Computed values

HfZrSn2O8 (space group P-1)
functional: optB88-vdW
remark: doubtful: it includes the strain energy of another functional's geometry
energy of mixing from HfZr3O8 and HfSn3O8 in the C2/m structure: 20.36 meV/atom

Cu2ZnSnSe2S2 (space group #1)
functional: BLYP
remark: doubtful: the gap is so narrow that the bands may be crossed or inverted
calculated band gap: 0.1 eV

double perovskite MgLa2TiO6(010) surface, 5.7 Å film
functional: LDA
calculated smallest direct gap: 3.302 eV

SnSSe (space group #186), S_i[0], under +1.6% of biaxial strain in the (0001) plane (on the ordered crystal's own axes), 24-atom cell, from the pure elements
functional: MACE-MPA-0+D3(BJ) (machine-learned potential)
formation energy: 0.9 eV

WMo2 (space group P-3m1), Ta substituting for W, 1 in 9
functional: PBE
remark: doubtful: it includes the strain energy of another functional's geometry
substitution energy: -0.5 eV

BiRuO3 (bismuth ruthenium oxide) (space group #161), (11-20) face, 11.6 Å film
functional: MACE-MPA-0 (machine-learned potential)
surface energy: 0.9 J/m²

tungsten digermanide(101) surface (space group #139), 9.3 Å film
functional: PET-OMAD-S (machine-learned potential)
surface energy: 1.7 J/m²

ordered Al0.5In0.5CuO2(11-20) surface (space group #164), 6.2 Å film
functional: PET-MAD-S 1.6 (machine-learned potential)
surface energy: 0.9 J/m²